Relaxed structures from a DFT study of these cases:
- a Ga vacancy with added 2 H near the interface of Al2O3 on As-terminated In0.5Ga0.5As(001)
- a Ga vacancy near the interface of Al2O3 on As-terminated In0.5Ga0.5As(001)

They can include metastable forms and reference structures, such as a clean host or a free molecule. Learned potentials proposed many of the starting structures, and made any amorphous part.

A periodic cell (Al58As56Ga23H6In24O81, net moment 1 μB), relaxed in r2SCAN:
248
Lattice="11.849 0 0 0 11.7451 0 -0.5169 -0.4714 31.2563" pbc="T T T"
As 0.947 0.739 0.23
As 7.953 2.072 0.235
As 4.152 4.71 0.2
As 8.139 7.745 0.261
As 10.682 4.853 0.406
H 5.261 5.736 0.377
As 0.704 6.52 0.497
As 3.494 9.361 0.638
As 9.627 9.706 0.632
In -0.016 2.768 1.563
In 5.821 8.728 1.555
Ga 2.676 11.478 1.605
Ga 8.549 0.011 1.74
In 5.748 2.954 1.685
Ga 2.656 5.724 1.903
Ga 9.036 5.951 1.864
In 11.719 8.627 1.886
As 4.137 1.315 3.011
As 10.114 1.393 3.103
As 7.421 4.427 3.112
As 4.225 7.195 3.182
As 7.287 10.179 3.207
As 1.454 4.125 3.295
As 1.427 10.143 3.306
As 10.17 7.297 3.516
In 5.695 -0.067 4.634
Ga 8.727 2.839 4.572
Ga 2.888 2.739 4.674
In 5.766 5.735 4.702
Ga 2.844 8.642 4.667
In 11.622 11.636 4.669
In 11.765 5.66 4.773
Ga 8.689 8.764 4.771
As 1.458 1.314 6.123
As 7.365 1.37 6.076
As 10.072 4.236 6.144
As 4.171 10.149 6.12
As 4.212 4.219 6.163
As 1.493 7.198 6.171
As 7.344 7.237 6.18
As 10.078 10.193 6.205
Ga 8.708 -0.078 7.606
In 5.812 2.786 7.639
In 11.71 2.793 7.603
Ga 2.843 5.718 7.603
Ga 8.755 5.757 7.608
In 5.758 8.715 7.645
In 11.701 8.668 7.625
Ga 2.8 11.579 7.584
As 4.197 1.267 9.047
As 10.095 1.345 9.071
As 1.447 4.289 9.064
As 7.398 4.3 9.076
As 4.156 7.214 9.07
As 10.118 7.203 9.125
As 1.437 10.162 9.082
As 7.378 10.187 9.088
Ga 2.799 2.741 10.43
Ga 8.777 2.841 10.53
In 5.798 5.797 10.514
Ga 2.79 8.675 10.545
In -0.17 -0.123 10.557
In 5.805 -0.121 10.607
In -0.078 5.762 10.632
Ga 8.728 8.71 10.567
As 4.336 4.066 11.839
As 1.419 1.405 11.981
As 7.422 1.409 12.025
As 10.128 4.25 12.044
As 7.323 7.258 12.032
As 4.216 10.089 11.982
As 10.11 10.161 12.047
As 1.526 7.239 12.084
H 3.397 4.927 12.645
Ga 2.804 -0.15 13.298
Ga 8.675 5.719 13.403
Ga 8.773 -0.046 13.498
In -0.135 8.659 13.509
In -0.172 2.776 13.585
In 5.849 2.796 13.607
In 5.669 8.592 13.633
As 3.774 7.051 14.712
As 4.127 1.248 14.811
H 2.167 4.923 14.795
As 1.426 10.29 14.824
As 9.994 7.144 14.865
As 7.397 10.237 14.865
As 7.305 4.456 15.056
As 10.117 1.34 15.154
As 1.191 3.99 15.493
Ga 2.891 8.83 16.176
Ga 8.758 8.758 16.302
In 5.634 -0.23 16.354
In 5.365 5.772 16.439
Ga 8.666 2.937 16.465
In -0.107 -0.242 16.639
Ga 2.794 2.358 16.568
In 11.451 5.824 16.595
As 6.532 7.949 17.48
As 0.769 8 17.493
H 8.411 0.334 17.728
As 7.297 1.365 17.763
As 4.549 3.547 17.758
As 4.637 9.592 17.841
As 2.129 0.416 17.875
As 10.616 9.444 17.921
As 9.931 4.497 18.281
H 1.092 7.726 18.951
Al 2.993 3.965 19.443
O 9.599 -0.241 19.737
O 1.386 4.669 19.753
O 6.849 5.899 19.824
Al -0.187 3.753 19.866
Al 6.888 7.843 19.885
O -0.012 1.964 19.96
Al 8.6 5.709 19.982
Al 1.562 1.055 20.11
Al 7.452 1.746 20.192
O 6.925 9.618 20.162
O 4.517 0.366 20.316
O 8.747 7.485 20.398
Al 10.391 1.053 20.498
O 9.121 2.334 20.525
Al 8.323 10.665 20.502
O 2.732 2.506 20.648
O 3.798 5.173 20.567
Al 5.619 10.829 20.618
O 6.089 2.8 20.711
Al 4.487 1.977 20.764
O 7.122 0.166 20.948
Al 5.452 5.757 20.88
Al 2.108 5.851 21.041
O 5.431 7.526 21.079
O 1.127 -0.092 21.333
O 2.613 7.528 21.407
O 11.13 3.867 21.594
O 8.72 4.958 21.609
O 0.365 6.396 21.6
Al 9.829 8.245 21.653
O -0.321 8.901 21.847
O 9.112 9.871 21.874
Al 9.322 3.325 22.02
Al 4.124 8.327 22.007
O 4.724 10.043 22.01
O 10.482 0.74 22.28
O 6.221 5.139 22.408
Al 1.063 7.858 22.392
Al 0.639 10.405 22.387
O 4.4 2.667 22.499
Al 6.168 3.337 22.463
O 1.97 4.774 22.503
O 7.783 2.555 22.649
Al 0.169 4.994 22.631
Al 2.7 3.211 22.747
Al 7.91 5.905 22.922
O 9.28 7.163 22.985
O 1.924 9.399 23.038
Al 9.723 10.854 23.211
Al 11.403 1.843 23.336
O 1.228 2.43 23.308
Al 4.785 10.98 23.575
O 5.881 0.749 23.742
O 10.09 2.999 23.679
O 4.093 7.719 23.712
O 11.393 10.726 23.826
O 8.461 0.021 24.011
Al 7.464 1.479 24.014
O 3.524 0.516 24.114
O 1.222 7.298 24.091
O 7.083 7.066 24.224
O 6.103 3.155 24.313
O 11.431 5.171 24.319
Al 4.626 1.943 24.432
O 8.302 4.858 24.385
O 6.126 10.009 24.367
O 9.049 9.436 24.526
O 3.214 3.298 24.615
Al 8.806 7.715 24.622
Al 2.574 8.565 24.563
Al 5.386 7.185 24.777
O 3.759 9.967 24.847
Al 9.946 4.295 24.901
O -0.041 1.394 25.015
Al 7.709 10.443 24.959
Al 6.67 4.626 25.108
Al 1.515 2.387 25.21
O 5.109 5.481 25.266
Al 0.81 6.077 25.321
Al -0.142 -0.294 25.403
Al 3.013 -0.299 25.669
O 7.891 1.662 25.806
Al 3.597 4.613 25.806
O 2.471 5.896 25.936
O 1.349 10.734 25.935
O 9.568 6.959 25.958
Al 5.313 9.845 25.987
O 0.971 3.683 26.237
O 2.45 1.299 26.282
O 4.934 1.966 26.259
O 5.324 8.086 26.31
O 2.235 8.431 26.323
O 9.852 3.452 26.448
O 10.308 0.028 26.484
Al 9.522 1.659 26.597
O 7.104 10.248 26.595
Al 6.549 2.323 26.763
O 6.816 4.087 26.754
O 0.295 6.7 26.905
O 4.411 11.109 26.875
Al 10.584 7.539 27.244
O 11.145 9.239 27.265
Al 1.138 9.546 27.344
O 3.508 3.849 27.447
Al 3.496 2.029 27.534
Al 2.143 6.971 27.476
Al 1.1 3.651 27.975
Al 5.207 7.61 28.043
Al 10.621 10.811 27.992
O 3.836 6.517 28.244
Al 9.69 3.699 28.299
Al 6.757 4.84 28.348
Al 7.687 10.007 28.259
O 9.377 1.923 28.369
O 6.895 2.01 28.426
O 6.592 6.576 28.426
O 8.411 8.455 28.365
O 0.461 11.12 28.377
O 1.849 2.125 28.615
Al 4.749 11.211 28.641
O 11.35 4.094 28.683
O 1.682 5.285 28.698
O 1.772 8.435 28.664
O 9.046 11.104 28.723
O 8.464 4.902 28.765
O 10.343 6.747 28.837
O 4.704 9.149 28.775
O 4.45 1.33 28.899
Al 3.618 4.882 28.971
O 6.543 11.162 29.012
Al 8.444 6.852 29.098
Al 7.998 0.797 29.205
O 5.424 4.088 29.21
O 2.972 11.027 29.176
Al 1.552 0.451 29.346
Al -0.088 5.72 29.356
Al 3.061 9.266 29.582
Al 5.667 2.346 29.7
H 9.541 9.426 30.459

A periodic cell (Al58As56Ga23H6In24O81, net moment 1 μB), relaxed in r2SCAN:
248
Lattice="11.849 0 0 0 11.7451 0 -0.5169 -0.4714 31.2563" pbc="T T T"
As 0.937 0.749 0.222
As 7.948 2.081 0.232
As 4.143 4.721 0.197
As 8.126 7.75 0.254
As 10.663 4.856 0.396
H 5.251 5.747 0.381
As 0.685 6.523 0.48
As 3.48 9.372 0.636
As 9.611 9.713 0.628
In 5.807 8.734 1.546
In 11.819 2.776 1.555
Ga 2.663 11.49 1.6
Ga 8.533 0.021 1.731
In 5.733 2.961 1.673
Ga 2.635 5.737 1.889
Ga 9.02 5.956 1.857
In 11.707 8.63 1.87
As 4.122 1.326 3.004
As 10.097 1.402 3.095
As 7.402 4.433 3.104
As 4.199 7.206 3.172
As 7.269 10.191 3.196
As 1.435 4.14 3.285
As 1.409 10.149 3.296
As 10.156 7.306 3.506
In 5.676 -0.06 4.627
Ga 8.707 2.847 4.565
Ga 2.869 2.755 4.66
In 5.731 5.735 4.682
Ga 2.825 8.656 4.664
In 11.599 11.638 4.655
In 11.741 5.666 4.768
Ga 8.67 8.776 4.753
As 1.434 1.33 6.094
As 7.344 1.378 6.071
As 10.044 4.245 6.144
As 7.304 7.25 6.141
As 4.149 10.171 6.124
As 4.192 4.221 6.161
As 1.474 7.205 6.163
As 10.053 10.202 6.195
Ga 8.685 -0.07 7.601
In 5.79 2.787 7.644
In 11.689 2.791 7.589
Ga 2.821 5.725 7.596
Ga 8.693 5.776 7.573
In 5.744 8.725 7.631
In 11.679 8.675 7.607
Ga 2.777 11.629 7.572
As 1.417 10.2 9.039
As 4.177 1.295 9.076
As 10.076 1.348 9.068
As 1.443 4.268 9.051
As 7.372 4.303 9.075
As 4.163 7.202 9.055
As 10.047 7.216 9.068
As 7.354 10.196 9.085
Ga 2.819 8.742 10.444
Ga 2.819 2.806 10.511
Ga 8.742 2.832 10.532
In 11.619 5.677 10.494
In 5.774 -0.129 10.616
In 11.67 -0.112 10.557
In 5.749 5.758 10.561
Ga 8.699 8.712 10.566
As 1.26 7.385 11.786
As 1.423 1.393 11.985
As 7.378 1.415 12.027
As 4.231 4.189 11.971
As 7.315 7.242 12.025
As 4.209 10.053 11.999
As 10.083 10.18 12.041
As 10.105 4.216 12.059
H 2.187 6.545 12.631
Ga 2.805 -0.166 13.305
Ga 8.66 5.707 13.408
Ga 8.748 -0.037 13.504
In -0.16 2.753 13.595
In 5.798 2.842 13.602
In -0.196 8.696 13.553
In 5.666 8.535 13.668
As 4.141 1.225 14.818
H 2.19 4.902 14.774
As 3.822 6.956 14.759
As 1.47 10.235 14.839
As 9.992 7.115 14.877
As 7.403 10.21 14.863
As 7.32 4.431 15.073
As 10.131 1.313 15.154
As 1.216 3.976 15.487
Ga 2.945 8.763 16.199
Ga 8.772 8.747 16.32
In 5.655 11.496 16.359
Ga 8.689 2.914 16.462
In 5.408 5.766 16.478
Ga 2.816 2.342 16.577
In 11.475 5.805 16.599
In -0.076 11.472 16.64
As 6.575 7.941 17.509
As 0.792 7.976 17.502
H 8.433 0.311 17.735
As 7.321 1.345 17.762
As 4.573 3.514 17.788
As 2.146 0.403 17.883
As 10.639 9.427 17.927
As 4.679 9.576 17.864
As 9.944 4.486 18.281
H 1.099 7.688 18.96
Al 3.001 3.962 19.445
O 9.613 -0.253 19.744
O 1.395 4.666 19.752
O 6.865 5.895 19.837
Al -0.175 3.745 19.867
Al 6.909 7.841 19.906
O 0 1.956 19.96
Al 8.616 5.703 19.985
Al 1.574 1.048 20.117
Al 7.468 1.741 20.188
O 6.941 9.612 20.188
O 4.528 0.371 20.314
O 8.766 7.479 20.406
Al 10.404 1.044 20.501
O 9.135 2.327 20.526
Al 8.333 10.664 20.516
O 3.808 5.172 20.567
Al 5.623 10.825 20.609
Al 4.506 1.99 20.736
O 2.734 2.506 20.665
O 6.115 2.805 20.707
O 7.13 0.165 20.947
Al 5.463 5.753 20.886
Al 2.117 5.849 21.041
O 5.443 7.52 21.089
O 1.135 -0.099 21.338
O 2.622 7.526 21.41
O 11.143 3.859 21.595
O 8.736 4.953 21.612
O 0.374 6.392 21.602
Al 9.843 8.242 21.66
O -0.31 8.896 21.854
O 9.126 9.867 21.883
Al 9.334 3.318 22.02
Al 4.133 8.326 22.008
O 4.726 10.043 22.006
O 10.493 0.737 22.284
O 6.234 5.135 22.414
Al 1.073 7.852 22.397
Al 0.647 10.4 22.393
O 4.418 2.666 22.487
Al 6.182 3.332 22.46
O 1.981 4.767 22.499
Al 0.181 4.988 22.631
O 7.796 2.551 22.651
Al 2.71 3.196 22.718
Al 7.923 5.901 22.922
O 9.289 7.16 22.991
O 1.93 9.394 23.045
Al 9.733 10.85 23.22
Al 11.413 1.842 23.335
O 1.239 2.426 23.302
Al 4.791 10.979 23.57
O 5.889 0.745 23.747
O 10.1 2.995 23.679
O 4.101 7.719 23.714
O 11.403 10.725 23.834
O 8.468 0.019 24.013
Al 7.472 1.477 24.015
O 3.531 0.517 24.109
O 1.233 7.288 24.095
O 7.092 7.062 24.227
O 6.114 3.151 24.313
O 11.44 5.168 24.317
Al 4.633 1.943 24.425
O 8.312 4.855 24.385
O 6.131 10.003 24.362
O 9.055 9.434 24.533
O 3.224 3.297 24.606
Al 8.812 7.713 24.625
Al 2.583 8.56 24.564
Al 5.395 7.186 24.777
O 3.765 9.969 24.846
Al 9.955 4.293 24.899
O -0.029 1.4 25.016
Al 7.711 10.442 24.956
Al 6.678 4.627 25.103
Al 1.53 2.394 25.199
O 5.117 5.481 25.263
Al 0.823 6.061 25.324
Al -0.13 -0.286 25.406
Al 3.019 -0.296 25.665
O 7.9 1.662 25.807
Al 3.607 4.611 25.797
O 2.488 5.901 25.938
O 1.357 10.739 25.94
O 9.573 6.957 25.959
Al 5.315 9.848 25.983
O 0.985 3.697 26.225
O 2.457 1.304 26.276
O 4.939 1.967 26.255
O 5.329 8.089 26.311
O 2.24 8.434 26.324
O 9.862 3.453 26.448
O 10.318 0.033 26.485
Al 9.529 1.662 26.598
O 7.104 10.256 26.593
Al 6.555 2.326 26.757
O 6.821 4.09 26.75
O 0.304 6.694 26.908
O 4.414 11.112 26.874
Al 10.596 7.539 27.236
O 11.15 9.239 27.261
Al 1.144 9.549 27.343
O 3.515 3.851 27.443
Al 3.503 2.031 27.528
Al 2.155 6.975 27.473
Al 1.108 3.656 27.967
Al 5.214 7.616 28.043
Al 10.624 10.811 27.989
O 3.843 6.523 28.248
Al 9.697 3.704 28.298
Al 6.762 4.842 28.344
Al 7.687 10.016 28.256
O 9.382 1.928 28.371
O 6.899 2.016 28.422
O 6.596 6.577 28.421
O 8.403 8.463 28.368
O 0.463 11.12 28.378
O 1.851 2.128 28.608
Al 4.751 11.215 28.639
O 11.358 4.102 28.675
O 1.692 5.287 28.694
O 1.776 8.436 28.663
O 9.048 11.109 28.718
O 8.469 4.907 28.76
O 10.344 6.755 28.83
O 4.707 9.154 28.777
O 4.452 1.335 28.897
Al 3.625 4.886 28.967
O 6.545 11.17 29.012
Al 8.445 6.857 29.088
Al 8.003 0.804 29.202
O 5.427 4.093 29.21
O 2.974 11.033 29.174
Al 1.552 0.457 29.341
Al -0.078 5.733 29.334
Al 3.063 9.272 29.58
Al 5.671 2.35 29.694
H 9.52 9.434 30.454

A periodic cell (Al58As56Ga23H6In24O81, charge +1), relaxed in r2SCAN:
248
Lattice="11.849 0 0 0 11.7451 0 -0.5169 -0.4714 31.2563" pbc="T T T"
As 0.959 0.73 0.249
As 7.968 2.064 0.239
As 4.175 4.72 0.22
As 8.163 7.75 0.274
As 10.73 4.886 0.427
H 5.285 5.749 0.372
As 0.752 6.551 0.519
As 3.524 9.367 0.649
As 9.655 9.711 0.636
In 0.022 2.781 1.563
In 5.859 8.743 1.554
Ga 2.709 11.488 1.609
Ga 8.581 0.018 1.749
In 5.784 2.968 1.694
Ga 2.699 5.74 1.928
Ga 9.072 5.969 1.88
In 11.752 8.652 1.899
As 4.173 1.327 3.019
As 10.153 1.405 3.11
As 7.465 4.438 3.122
As 4.279 7.214 3.197
As 7.327 10.181 3.222
As 1.493 4.129 3.305
As 1.47 10.162 3.32
As 10.211 7.313 3.529
In 5.736 -0.054 4.632
Ga 8.772 2.852 4.576
Ga 2.932 2.749 4.685
In 5.832 5.76 4.716
Ga 2.889 8.657 4.667
In 11.67 11.66 4.679
In -0.039 5.672 4.773
Ga 8.738 8.777 4.786
As 7.411 1.379 6.074
As 4.218 10.157 6.125
As 1.508 1.324 6.154
As 4.257 4.249 6.162
As 10.126 4.25 6.155
As 1.537 7.216 6.169
As 7.425 7.24 6.219
As 10.137 10.202 6.216
Ga 8.76 -0.065 7.594
In -0.089 2.819 7.617
In 5.863 2.811 7.615
Ga 2.893 5.751 7.597
In -0.093 8.675 7.636
In 5.811 8.727 7.637
Ga 2.85 11.568 7.6
Ga 8.852 5.764 7.652
As 4.249 1.288 9.021
As 10.146 1.354 9.066
As 1.514 4.324 9.078
As 7.454 4.307 9.075
As 4.207 7.233 9.075
As 1.49 10.142 9.123
As 7.441 10.189 9.073
As 10.25 7.2 9.21
Ga 2.851 2.747 10.406
Ga 8.837 2.856 10.514
In 5.843 5.795 10.495
In -0.129 -0.115 10.55
In 5.893 -0.068 10.55
Ga 2.904 8.704 10.582
Ga 8.783 8.714 10.554
In 0.082 5.746 10.764
As 4.391 4.052 11.813
As 4.272 10.201 11.939
As 7.491 1.42 12.012
As 1.432 1.451 11.954
As 7.352 7.272 12.005
As 10.145 10.162 12.032
As 10.165 4.269 12.055
As 1.796 7.274 12.329
H 3.442 4.874 12.643
Ga 2.808 -0.098 13.256
Ga 8.686 5.734 13.382
Ga 8.8 -0.054 13.491
In -0.118 8.672 13.503
In 5.692 8.67 13.527
In -0.18 2.763 13.593
In 5.877 2.768 13.573
As 3.647 7.168 14.487
As 4.128 1.261 14.785
H 2.153 4.879 14.809
As 10.006 7.142 14.843
As 1.345 10.405 14.757
As 7.387 10.254 14.851
As 7.296 4.459 15.007
As 10.079 1.36 15.163
As 1.162 3.968 15.506
Ga 2.767 8.913 16.043
Ga 8.732 8.741 16.249
In 5.602 -0.231 16.337
In 5.315 5.727 16.343
Ga 2.763 2.32 16.54
Ga 8.62 2.949 16.484
In -0.169 -0.218 16.644
In 11.424 5.809 16.599
As 6.443 7.922 17.384
As 0.731 8.013 17.43
H 8.365 0.348 17.728
As 4.496 3.587 17.673
As 4.516 9.555 17.71
As 2.1 0.366 17.837
As 7.242 1.369 17.777
As 10.57 9.434 17.886
As 9.902 4.49 18.278
H 1.13 7.807 18.878
Al 2.978 3.955 19.417
O 9.592 -0.243 19.708
O 1.368 4.659 19.741
O 6.813 5.9 19.783
Al 6.838 7.838 19.828
O -0.032 1.959 19.929
Al -0.202 3.746 19.861
Al 8.563 5.709 19.967
Al 1.539 1.04 20.062
O 6.89 9.628 20.081
Al 7.418 1.739 20.219
O 4.529 0.322 20.306
O 8.706 7.489 20.366
Al 10.371 1.052 20.485
O 9.094 2.329 20.515
O 2.739 2.456 20.496
O 3.776 5.161 20.543
Al 8.319 10.649 20.459
O 6.022 2.766 20.714
Al 5.645 10.83 20.684
Al 4.433 1.921 20.8
Al 5.423 5.757 20.855
O 7.138 0.146 20.975
Al 2.089 5.838 21.027
O 5.401 7.53 21.042
O 1.114 -0.098 21.303
O 2.595 7.515 21.397
O 11.11 3.859 21.587
O 8.687 4.956 21.591
O 0.345 6.388 21.586
Al 9.805 8.233 21.63
O -0.341 8.893 21.826
O 9.086 9.858 21.842
Al 9.295 3.323 22.009
Al 4.102 8.316 22.005
O 4.729 10.026 22.031
O 10.469 0.742 22.264
O 6.186 5.135 22.381
Al 1.044 7.852 22.378
Al 0.624 10.401 22.363
O 4.325 2.661 22.499
Al 6.118 3.333 22.456
O 1.948 4.776 22.502
O 7.744 2.556 22.627
Al 0.14 4.995 22.625
Al 2.683 3.259 22.885
Al 7.877 5.9 22.911
O 9.258 7.152 22.964
O 1.91 9.394 23.021
Al 9.698 10.835 23.191
Al 11.377 1.84 23.337
O 1.209 2.433 23.346
Al 4.765 10.969 23.596
O 5.856 0.752 23.714
O 10.059 2.997 23.669
O 4.076 7.706 23.707
O 11.372 10.717 23.802
O 8.445 0.013 23.996
Al 7.446 1.469 23.993
O 3.509 0.504 24.136
O 1.2 7.297 24.079
O 7.062 7.068 24.202
O 6.062 3.154 24.299
O 11.413 5.164 24.316
O 8.27 4.851 24.375
O 6.114 10.022 24.384
Al 4.612 1.925 24.455
O 9.033 9.429 24.501
Al 8.791 7.707 24.606
Al 2.552 8.559 24.56
O 3.204 3.3 24.663
Al 5.371 7.179 24.775
Al 9.92 4.295 24.896
O 3.742 9.951 24.853
O -0.088 1.373 25.019
Al 7.704 10.441 24.968
Al 6.648 4.607 25.116
Al 1.463 2.354 25.255
O 5.096 5.477 25.278
Al 0.782 6.089 25.316
Al -0.175 -0.325 25.391
Al 2.992 -0.32 25.684
O 7.87 1.652 25.79
Al 3.588 4.618 25.844
O 2.437 5.879 25.938
O 9.552 6.954 25.945
O 1.322 10.718 25.929
Al 5.306 9.833 26.002
O 2.431 1.278 26.301
O 4.923 1.948 26.27
O 0.933 3.652 26.27
O 5.316 8.073 26.312
O 2.213 8.416 26.321
O 9.828 3.442 26.437
O 10.275 -0.003 26.476
Al 9.508 1.642 26.58
O 7.104 10.232 26.604
Al 6.54 2.302 26.773
O 6.8 4.067 26.759
O 0.271 6.697 26.902
O 4.398 11.095 26.882
Al 10.558 7.526 27.251
O 11.126 9.225 27.268
Al 1.117 9.531 27.346
O 3.495 3.835 27.466
Al 2.114 6.958 27.481
Al 3.48 2.015 27.553
Al 1.076 3.633 28.003
Al 5.191 7.59 28.045
Al 10.606 10.798 27.993
O 3.816 6.498 28.238
Al 9.673 3.68 28.285
Al 7.682 9.985 28.269
O 9.365 1.902 28.352
O 6.887 1.988 28.434
Al 6.743 4.823 28.356
O 6.577 6.559 28.439
O 8.409 8.431 28.362
O 0.445 11.11 28.378
O 1.84 2.11 28.634
O 11.325 4.071 28.702
O 1.659 5.266 28.717
O 1.758 8.422 28.667
O 9.037 11.084 28.736
Al 4.739 11.194 28.651
O 8.451 4.88 28.773
O 10.329 6.726 28.845
O 4.691 9.131 28.775
O 4.442 1.313 28.911
Al 3.598 4.872 28.989
O 6.534 11.141 29.02
Al 8.434 6.834 29.108
Al 7.992 0.776 29.207
O 5.414 4.067 29.217
O 2.959 11.01 29.178
Al 1.54 0.433 29.353
Al -0.119 5.693 29.394
Al 3.05 9.249 29.583
Al 5.661 2.329 29.708
H 9.571 9.423 30.463

A periodic cell (Al58As56Ga23H6In24O81, charge -1), relaxed in r2SCAN:
248
Lattice="11.849 0 0 0 11.7451 0 -0.5169 -0.4714 31.2563" pbc="T T T"
As 0.946 0.751 0.224
As 7.944 2.078 0.225
As 4.143 4.711 0.192
As 8.127 7.744 0.254
As 10.664 4.844 0.396
H 5.25 5.737 0.377
As 0.684 6.515 0.482
As 3.484 9.368 0.634
As 9.612 9.707 0.63
In 11.818 2.768 1.568
In 5.805 8.726 1.56
Ga 2.665 11.482 1.607
Ga 8.536 0.014 1.738
In 5.735 2.953 1.682
Ga 2.637 5.725 1.89
Ga 9.021 5.947 1.859
In 11.706 8.621 1.881
As 4.125 1.317 3.014
As 10.097 1.391 3.104
As 7.404 4.425 3.112
As 4.2 7.19 3.178
As 7.272 10.184 3.204
As 1.439 4.134 3.292
As 1.41 10.141 3.304
As 10.155 7.294 3.513
In 5.682 -0.065 4.645
Ga 8.709 2.837 4.58
Ga 2.871 2.747 4.675
In 5.734 5.727 4.7
Ga 2.826 8.642 4.673
In 11.602 11.628 4.674
In 11.746 5.658 4.784
Ga 8.672 8.764 4.771
As 1.436 1.324 6.109
As 7.346 1.373 6.089
As 4.153 10.15 6.126
As 4.194 4.211 6.178
As 10.05 4.234 6.153
As 1.474 7.199 6.181
As 7.307 7.239 6.161
As 10.055 10.19 6.212
Ga 8.69 -0.078 7.625
In 11.689 2.783 7.616
Ga 2.819 5.714 7.618
Ga 8.703 5.76 7.597
In 11.678 8.665 7.643
Ga 2.783 11.605 7.577
In 5.795 2.783 7.673
In 5.745 8.717 7.657
As 4.18 1.256 9.072
As 10.076 1.341 9.093
As 1.439 4.264 9.079
As 7.38 4.305 9.101
As 4.149 7.202 9.079
As 10.052 7.198 9.1
As 1.411 10.206 9.059
As 7.358 10.188 9.106
Ga 2.781 2.715 10.483
Ga 2.809 8.754 10.476
In 11.669 -0.108 10.602
Ga 8.758 2.835 10.571
In 11.616 5.662 10.558
In 5.785 5.798 10.564
Ga 8.7 8.706 10.6
In 5.78 -0.143 10.653
As 1.243 7.411 11.819
As 4.328 4.052 11.876
As 1.396 1.406 12.038
As 4.21 10.045 12.033
As 7.393 1.405 12.054
As 10.12 4.19 12.12
As 7.304 7.265 12.077
As 10.085 10.172 12.073
H 3.39 4.874 12.722
H 2.172 6.612 12.697
Ga 2.808 -0.155 13.327
Ga 8.672 5.717 13.429
Ga 8.769 -0.027 13.526
In -0.207 8.699 13.604
In 5.833 2.785 13.66
In -0.055 2.862 13.76
In 5.642 8.538 13.757
As 3.777 6.956 14.835
As 4.1 1.25 14.864
As 10.001 7.098 14.927
As 7.407 10.233 14.89
As 1.469 10.252 14.873
As 7.311 4.45 15.094
As 10.151 1.343 15.16
As 1.553 4.306 15.223
Ga 2.905 8.764 16.269
Ga 8.78 8.756 16.341
In 5.634 -0.228 16.375
Ga 2.666 2.498 16.513
Ga 8.711 2.941 16.475
In -0.249 5.7 16.513
In 5.385 5.753 16.532
In -0.085 -0.248 16.664
As 0.759 7.95 17.515
As 6.566 7.951 17.523
H 8.436 0.325 17.725
As 7.327 1.36 17.748
As 4.55 3.465 17.802
As 2.14 0.498 17.859
As 10.64 9.434 17.944
As 4.689 9.603 17.911
As 9.964 4.516 18.261
H 1.083 7.682 18.973
Al 2.982 3.967 19.436
O 9.596 -0.25 19.752
O 1.382 4.674 19.756
O 6.868 5.891 19.84
Al -0.189 3.746 19.856
Al 6.91 7.837 19.909
O -0.012 1.959 19.973
Al 8.622 5.701 19.974
Al 1.567 1.055 20.112
Al 7.465 1.74 20.164
O 6.938 9.601 20.209
O 4.501 0.39 20.328
O 8.764 7.476 20.411
Al 10.394 1.045 20.499
O 9.128 2.325 20.528
Al 8.313 10.667 20.521
O 3.8 5.175 20.566
Al 5.587 10.816 20.554
Al 4.508 2.024 20.686
O 2.712 2.524 20.7
O 6.13 2.819 20.699
O 7.103 0.168 20.919
Al 5.461 5.745 20.88
Al 2.111 5.853 21.039
O 5.441 7.51 21.093
O 1.129 -0.096 21.334
O 2.615 7.53 21.412
O 11.138 3.859 21.594
O 8.737 4.956 21.609
O 0.367 6.397 21.606
Al 9.838 8.248 21.655
O -0.315 8.9 21.855
O 9.121 9.873 21.887
Al 9.33 3.32 22.015
Al 4.133 8.325 21.998
O 4.712 10.043 21.988
O 10.487 0.735 22.285
O 6.235 5.135 22.415
Al 1.067 7.854 22.398
Al 0.642 10.403 22.388
O 4.427 2.675 22.474
Al 6.184 3.33 22.452
O 1.977 4.769 22.498
Al 0.178 4.987 22.624
O 7.797 2.555 22.659
Al 2.704 3.184 22.66
Al 7.923 5.905 22.912
O 9.288 7.165 22.991
O 1.92 9.397 23.048
Al 9.735 10.866 23.21
Al 11.414 1.847 23.324
O 1.238 2.429 23.29
Al 4.788 10.985 23.546
O 5.886 0.746 23.75
O 10.099 2.995 23.677
O 4.097 7.724 23.71
O 11.401 10.729 23.833
O 8.464 0.02 24.011
Al 7.467 1.479 24.014
O 3.525 0.522 24.096
O 1.232 7.289 24.096
O 7.09 7.063 24.227
O 6.113 3.152 24.312
O 11.437 5.169 24.313
O 6.125 10.001 24.347
Al 4.627 1.952 24.407
O 8.313 4.861 24.381
O 9.053 9.434 24.539
O 3.221 3.298 24.595
Al 8.81 7.714 24.623
Al 2.581 8.564 24.558
Al 5.392 7.189 24.77
O 3.761 9.975 24.836
Al 9.953 4.293 24.891
Al 7.704 10.439 24.942
O -0.026 1.409 25.007
Al 6.676 4.634 25.09
Al 1.538 2.405 25.178
O 5.114 5.484 25.257
Al 0.826 6.054 25.319
Al -0.128 -0.276 25.398
Al 3.017 -0.288 25.652
O 7.899 1.665 25.805
Al 3.604 4.61 25.784
O 2.492 5.905 25.936
O 1.356 10.746 25.939
O 9.57 6.96 25.962
Al 5.308 9.853 25.968
O 4.935 1.971 26.247
O 0.989 3.707 26.213
O 2.453 1.31 26.266
O 5.323 8.094 26.304
O 2.241 8.441 26.32
O 9.862 3.457 26.443
O 10.322 0.041 26.481
Al 9.528 1.667 26.593
O 7.097 10.259 26.581
Al 6.55 2.334 26.745
O 6.82 4.097 26.741
O 0.308 6.695 26.902
O 4.409 11.115 26.866
Al 10.602 7.539 27.231
O 11.151 9.241 27.261
Al 1.145 9.556 27.339
O 3.512 3.855 27.436
Al 3.502 2.035 27.516
Al 2.156 6.982 27.465
Al 1.11 3.66 27.956
Al 5.212 7.621 28.036
Al 10.623 10.815 27.983
O 3.842 6.529 28.246
Al 7.682 10.022 28.243
Al 9.696 3.708 28.291
Al 6.761 4.846 28.334
O 9.379 1.933 28.366
O 6.896 2.023 28.412
O 6.595 6.582 28.414
O 8.396 8.469 28.37
O 0.461 11.124 28.378
O 1.847 2.131 28.599
Al 4.748 11.219 28.629
O 11.358 4.105 28.666
O 1.692 5.288 28.691
O 1.777 8.441 28.659
O 9.044 11.114 28.707
O 8.468 4.911 28.753
O 10.345 6.759 28.827
O 4.706 9.159 28.773
O 4.449 1.339 28.888
Al 3.622 4.889 28.96
O 6.542 11.176 29.001
Al 8.443 6.862 29.085
Al 7.998 0.809 29.193
O 5.427 4.098 29.202
O 2.973 11.036 29.171
Al 1.552 0.461 29.338
Al -0.078 5.733 29.334
Al 3.064 9.275 29.579
Al 5.668 2.355 29.687
H 9.524 9.432 30.457
